Calculations on Zr2Hf2C3N (space group No. 166) (-2.4% (0001) biaxial strain) with LDA yield a D(E) averaged from about 0.2 eV below to about 0.2 eV above EF of 0.184 states/eV per atom. With revPBE, we obtain for LaAs (space group No. 225) (in the LaP lattice) (remark: doubtful) a D(E) averaged from about 0.2 eV below to about 0.2 eV above EF of 0.110 states/eV per atom. With PBEsol, we obtain for SnRuPb2O6 (space group No. 123) (remark: doubtful) a D(E) averaged from about 0.2 eV below to about 0.2 eV above EF of 0.357 states/eV per atom and a largest on-site spin moment of 0.788 μB. Calculations on W2NbTaC4 (space group No. 10) ((100) biaxial strain, ε∥ = +1%, ε⊥ = 0) with r²SCAN yield a D(E) averaged from about 0.2 eV below to about 0.2 eV above EF of 0.405 states/eV per atom, a ΔE vs. the undeformed cell of 5.238 meV atom⁻¹ and an average in-plane stress (σxx + σyy)/2 (tensile > 0) of 7.754 GPa.